We ran DFT-PBEsol on Heusler LiAg2In in Fm-3m and found that its line resistivity at 8 nm linewidth and 300 K (square cross-section) is 18.8 uOhm cm. We ran DFT-PBEsol on C15 CaRh₂ and found that its line resistivity at 8 nm linewidth and 300 K (square cross-section) is 96.5 uOhm cm. When Ni₃Pd₃Ge₂Si in P-62m is calculated with DFT-PBEsol, the line resistivity at 8 nm linewidth and 300 K (square cross-section) is 34.9 uOhm cm. When Th₂Sb₂AsS in P4mm is calculated with DFT-PBEsol, the line resistivity at 8 nm linewidth and 300 K (square cross-section) is 27.3 uOhm cm. We ran DFT-PBEsol on the Ca-Cd compound Ca₄Cd₃ in I4/mmm and found that its line resistivity at 8 nm linewidth and 300 K (square cross-section) is 21.6 uOhm cm. We ran DFT-PBEsol on the potassium rhodium boride KRh₂B₂ in I4/mmm and found that its line resistivity at 8 nm linewidth and 300 K (square cross-section) is 22.5 uOhm cm. We ran DFT-PBEsol on RhB in P63/mmc and found that its line resistivity at 8 nm linewidth and 300 K (square cross-section) is 16.7 uOhm cm. When Ti6Si2B in P-62m is calculated with DFT-PBEsol, the line resistivity at 8 nm linewidth and 300 K (square cross-section) is 19.8 uOhm cm. We ran DFT-PBEsol on CaRhHgH in P-6m2 and found that its line resistivity at 8 nm linewidth and 300 K (square cross-section) is 18.8 uOhm cm. We ran DFT-PBEsol on Nb2BAs in P63/mmc and found that its line resistivity at 8 nm linewidth and 300 K (square cross-section) is 26.8 uOhm cm. We ran DFT-PBEsol on the Pt-In-Sn compound PtInSn in F-43m and found that its line resistivity at 8 nm linewidth and 300 K (square cross-section) is 19.9 uOhm cm. We ran DFT-PBEsol on LaRhSiH in P4/nmm and found that its line resistivity at 8 nm linewidth and 300 K (square cross-section) is 57.2 uOhm cm. When ThBiPo in P4/nmm is calculated with DFT-PBEsol, the line resistivity at 8 nm linewidth and 300 K (square cross-section) is 34.4 uOhm cm. When the magnesium zirconium carbide Mg₂Zr₂C in P-3m1 is calculated with DFT-PBEsol, the line resistivity at 8 nm linewidth and 300 K (square cross-section) is 35.2 uOhm cm. We ran DFT-PBEsol on the Y-Cu-Al compound Y₂CuAl₃ in P3m1 and found that its line resistivity at 8 nm linewidth and 300 K (square cross-section) is 50.9 uOhm cm. We ran DFT-PBEsol on the Mg-Ga compound MgGa₂ in Imma and found that its line resistivity at 8 nm linewidth and 300 K (square cross-section) is 23.4 uOhm cm. We ran DFT-PBEsol on PtAu in R-3m and found that its line resistivity at 8 nm linewidth and 300 K (square cross-section) is 11.2 uOhm cm. When Cr₂CN in P-6m2 is calculated with DFT-PBEsol, the line resistivity at 8 nm linewidth and 300 K (square cross-section) is 9.6 uOhm cm. When the strontium aluminum silicide SrAlSi in P-6m2 is calculated with DFT-PBEsol, the line resistivity at 8 nm linewidth and 300 K (square cross-section) is 52.0 uOhm cm. We ran DFT-PBEsol on the barium cobalt ruthenium antimonide BaCoRuSb₂ in I-4m2 and found that its line resistivity at 8 nm linewidth and 300 K (square cross-section) is 73.5 uOhm cm. When InTaSeS in P3m1 is calculated with DFT-PBEsol, the line resistivity at 8 nm linewidth and 300 K (square cross-section) is 61.8 uOhm cm. We ran DFT-PBEsol on ThSbTe in P4/nmm and found that its line resistivity at 8 nm linewidth and 300 K (square cross-section) is 33.6 uOhm cm. We ran DFT-PBEsol on the Zr-Rh-Cu compound Zr₄RhCu in I422 and found that its line resistivity at 8 nm linewidth and 300 K (square cross-section) is 94.8 uOhm cm. When ordered La₃In₀.₅Ga₀.₅ in P4/mmm is calculated with DFT-PBEsol, the line resistivity at 8 nm linewidth and 300 K (square cross-section) is 136.3 uOhm cm.